We ran AM05 on LiSn2I5 (space group C2, monoclinic) (uniaxially strained by -1% along [100]) and found that its energy difference ΔE with respect to the unstrained lattice is 0.191 meV atom⁻¹ and its uniaxial stress σ (positive in tension) is -0.140 GPa.